Formula & System & Theory & Si-I distance (breaking bond) [Å] & Bond order (Mayer) of the Si–I bond undergoing cleavage & Bond-forming Si···I distance [Å] & MBO(Si···I) for the bond being formed \\
\hline
abstraction saddle point of the gas-phase reaction SiH₂I₂ + SiCl₃ → SiH₂I + SiCl₃I & doublet reaction channel & ωB97X-D3(BJ) & 2.65 & 0.70 & 2.62 & 0.79 \\